Computed values

ωB97M-V//ωB97X-D3(BJ) run on the gas-phase oxidative addition Ir(C2H4)Cp + CH4 → IrH(C2H4)(CH3)Cp (remark: this method missed its lab check on transition metals' reaction enthalpies) finished: reaction enthalpy at 298 K = -98.1 kJ/mol, Gibbs energy of reaction at 100 °C and 1 bar = -42.8 kJ/mol, Gibbs energy of reaction at 200 °C and 1 bar = -28.0 kJ/mol, Gibbs energy of reaction at 300 °C and 1 bar = -13.5 kJ/mol, Gibbs energy of reaction at 400 °C and 1 bar = 0.9 kJ/mol
r2SCAN-D4//ωB97X-D3(BJ) run on the gas-phase ligand exchange RuF5 + SiCl4 → RuClF4 + SiCl3F (remark: not checked against measurements) finished: reaction enthalpy at 298 K = -111.2 kJ/mol
r2SCAN-D4//ωB97X-D3(BJ) run on gas-phase reaction Ti(CH3O)2I2 + CH3OH → Ti(CH3O)3I + HI (remark: the same calculation in ωB97M-V missed its lab check on transition metals' reaction enthalpies) finished: reaction enthalpy at 298 K = 2.4 kJ/mol
PW6B95-D3(BJ)//ωB97X-D3(BJ) run on gas-phase reaction Mo((CH3)3CN)2(N(CH3)2)2 + SiH3OH → Mo((CH3)3CNH)((CH3)3CN)(N(CH3)2)2(OSiH3), second reactant: a molecular model of a lone silanol, in its smallest model; surface modeled: silica (remark: not checked against measurements) finished: reaction enthalpy at 298 K = -53.4 kJ/mol
CCSD(T)//ωB97X-D3(BJ) run on gas-phase formation of Hf(C2H5)2Cl2 and Zn(C2H5)Cl from Hf(C2H5)Cl3 and Zn(C2H5)2 via ligand exchange (remark: not checked against measurements) finished: reaction enthalpy at 298 K = 39.5 kJ/mol
PBE0-D3(BJ)//ωB97X-D3(BJ) run on protonolysis channel of the gas-phase YCl3 + HN(CH3)2 reaction leading to Y(N(CH3)2)Cl2 + HCl (remark: the same calculation in ωB97M-V missed its lab check on transition metals' reaction enthalpies) finished: reaction enthalpy at 298 K = 104.5 kJ/mol
ωB97M-V//ωB97X-D3(BJ) run on gas-phase formation of SiH2F2 and BH2F from SiHF3 and BH3 via ligand exchange (remark: not checked against measurements) finished: reaction enthalpy at 298 K = 9.8 kJ/mol, Gibbs energy of reaction at 100 °C and 1 bar = 2.9 kJ/mol, Gibbs energy of reaction at 200 °C and 1 bar = 1.3 kJ/mol, Gibbs energy of reaction at 300 °C and 1 bar = -0.2 kJ/mol, Gibbs energy of reaction at 400 °C and 1 bar = -1.7 kJ/mol
CCSD(T)//ωB97X-D3(BJ) run on gas-phase reaction SiBr3OH + H2O → SiBr2(OH)2 + HBr finished: reaction enthalpy at 298 K = -29.3 kJ/mol
ωB97M-V//ωB97X-D3(BJ) run on gas-phase formation of Nb(CH3)F4 and Ga(CH3)2F from NbF5 and Ga(CH3)3 via ligand exchange (remark: not checked against measurements) finished: reaction enthalpy at 298 K = 27.2 kJ/mol, Gibbs energy of reaction at 100 °C and 1 bar = 19.9 kJ/mol, Gibbs energy of reaction at 200 °C and 1 bar = 17.8 kJ/mol, Gibbs energy of reaction at 300 °C and 1 bar = 15.7 kJ/mol, Gibbs energy of reaction at 400 °C and 1 bar = 13.6 kJ/mol
CCSD(T)//ωB97X-D3(BJ) run on gas-phase protolysis Ni(CH2CHCH2)Cp + HBr → Ni(CH2CHCH2)Br + CpH (remark: the same calculation in ωB97M-V missed its lab check on transition metals' reaction enthalpies; a large T1 diagnostic) finished: reaction enthalpy at 298 K = 50.1 kJ/mol
r2SCAN-D4//ωB97X-D3(BJ) run on gas-phase silylation Ni(Me-amd)2 + SiH4 → Ni(Me-amd)(SiH3) + HMe-amd, HMe-amd: N,N'-dimethylacetamidine, Me-amd: N,N'-dimethylacetamidinate (remark: not checked against measurements) finished: reaction enthalpy at 298 K = 118.7 kJ/mol
CCSD(T)//ωB97X-D3(BJ) run on the gas-phase ligand exchange VOCl3 + Al(C2H5)3 → VO(C2H5)Cl2 + Al(C2H5)2Cl (remark: not checked against measurements) finished: reaction enthalpy at 298 K = -79.1 kJ/mol
ωB97M-V//ωB97X-D3(BJ) run on the gas-phase ligand exchange Rh(hfac)(CO)2 + SiH2Cl2 → RhH(CO)2 + SiHCl2OC(CF3)(CHC(CF3)(O)), hfac: hexafluoroacetylacetonate (remark: not checked against measurements) finished: reaction enthalpy at 298 K = 93.7 kJ/mol, Gibbs energy of reaction at 100 °C and 1 bar = 80.4 kJ/mol, Gibbs energy of reaction at 200 °C and 1 bar = 77.1 kJ/mol, Gibbs energy of reaction at 300 °C and 1 bar = 73.8 kJ/mol, Gibbs energy of reaction at 400 °C and 1 bar = 70.5 kJ/mol
ωB97M-V//ωB97X-D3(BJ) run on the gas-phase oxidative addition Ir(Me-amd)(CO)2 + CH3OH → IrH(Me-amd)(CH3O)(CO)2, Me-amd: N,N'-dimethylacetamidinate (remark: this method missed its lab check on transition metals' reaction enthalpies; a species has a lower, rearranged form) finished: reaction enthalpy at 298 K = 11.6 kJ/mol, Gibbs energy of reaction at 100 °C and 1 bar = 79.5 kJ/mol, Gibbs energy of reaction at 200 °C and 1 bar = 97.6 kJ/mol, Gibbs energy of reaction at 300 °C and 1 bar = 115.4 kJ/mol, Gibbs energy of reaction at 400 °C and 1 bar = 133.0 kJ/mol
ωB97M-V//ωB97X-D3(BJ) run on vapor-phase conversion of MoOCl3 and SiCl3 into MoOCl2 and SiCl4 by an abstraction mechanism (remark: this method missed its lab check on transition metals' reaction enthalpies) finished: reaction enthalpy at 298 K = -151.6 kJ/mol, Gibbs energy of reaction at 100 °C and 1 bar = -141.9 kJ/mol, Gibbs energy of reaction at 200 °C and 1 bar = -139.7 kJ/mol, Gibbs energy of reaction at 300 °C and 1 bar = -137.4 kJ/mol, Gibbs energy of reaction at 400 °C and 1 bar = -135.2 kJ/mol
PBE0-D3(BJ)//ωB97X-D3(BJ) run on gas-phase reaction Ti(CH3O)3I + CH3OH → Ti(CH3O)4 + HI (remark: the same calculation in ωB97M-V missed its lab check on transition metals' reaction enthalpies) finished: reaction enthalpy at 298 K = 30.8 kJ/mol
PBE0-D3(BJ)//ωB97X-D3(BJ) run on gas-phase reaction InF3 + H2O2 → In(OOH)F2 + HF finished: reaction enthalpy at 298 K = 24.7 kJ/mol
CCSD(T)//ωB97X-D3(BJ) run on the gas-phase oxidative addition MoCl4 + H2S → MoH(SH)Cl4 (remark: the same calculation in ωB97M-V missed its lab check on transition metals' reaction enthalpies; a species has a lower, rearranged form; the bond is only partly broken in the product) finished: reaction enthalpy at 298 K = 94.7 kJ/mol
r2SCAN-D4//ωB97X-D3(BJ) run on the gas-phase ligand exchange WOF4 + SiH2Cl2 → WH(O)F3 + SiHCl2F (remark: not checked against measurements) finished: reaction enthalpy at 298 K = -0.7 kJ/mol
PBE0-D3(BJ)//ωB97X-D3(BJ) run on vapor-phase addition of N2H4 to the tungsten complex W((CH3)3CN)2(N(CH3)2)2 to form W((CH3)3CNH)((CH3)3CN)(N(CH3)2)2(NH2NH) (remark: not checked against measurements) finished: reaction enthalpy at 298 K = -8.8 kJ/mol
PBE0-D3(BJ)//ωB97X-D3(BJ) run on gas-phase formation of AlH2Cl and AlH2(CH3) from AlH(CH3)Cl and AlH3 via ligand exchange (remark: not checked against measurements) finished: reaction enthalpy at 298 K = 5.3 kJ/mol
PBE0-D3(BJ)//ωB97X-D3(BJ) run on vapor-phase conversion of SiF4 and GeH3 into SiF3 and GeH3F by an abstraction mechanism finished: reaction enthalpy at 298 K = 143.0 kJ/mol
PW6B95-D3(BJ)//ωB97X-D3(BJ) run on gas-phase reaction RuCl3F + HF → RuCl2F2 + HCl (remark: the same calculation in ωB97M-V missed its lab check on transition metals' reaction enthalpies; a ground state's spin is unsure) finished: reaction enthalpy at 298 K = 52.8 kJ/mol
r2SCAN-D4//ωB97X-D3(BJ) run on formation of RhH(Me-amd)(SH)(CO)2 from Rh(Me-amd)(CO)2 and H2S by gas-phase oxidative addition, Me-amd: N,N'-dimethylacetamidinate (remark: the same calculation in ωB97M-V missed its lab check on transition metals' reaction enthalpies; a species has a lower, rearranged form) finished: reaction enthalpy at 298 K = -3.8 kJ/mol